excess oxygen atom in a-Ni55W45, single supercell, most stable site, W neighbour distances 2.02, 2.07, 2.09, 2.12, 2.20 Å, ZPE-uncorrected | RPBE on rescaled r²SCAN geometries (remark: not checked against measurements; a learned potential made the glass) | solution energy at the most stable site (per atom, from triplet O2 gas): -1.75 eV
an extra B atom in amorphous Ti37Al27C36, in one cell, at the most stable site, with nearby atoms C 1.55, C 1.63, Ti 2.19, Al 2.32, Al 2.33, Ti 2.33, Ti 2.48 Å away, without zero-point energy | PBEsol on rescaled r²SCAN geometries (remark: not checked against measurements; a learned potential made the glass) | solution energy at the most stable site (per atom, from α-rhombohedral B): -1.01 eV
an extra C atom in amorphous WN, mean over cells, without zero-point energy | PBEsol on rescaled r²SCAN geometries (remark: not checked against measurements; a most stable site has a host atom moved to another place, and a lower one may have been missed; a cell of the glass isn't fully settled; a learned potential made the glass) | solution energy at the most stable site (per atom, from diamond): 0.12 eV
an extra Cl atom in amorphous Ta4N5, mean over cells, without zero-point energy | r2SCAN (remark: not checked against measurements; a most stable site has a host atom moved to another place, and a lower one may have been missed; a cell of the glass isn't fully settled; a learned potential made the glass) | solution energy at the most stable site (per atom, from Cl2 gas): -1.15 eV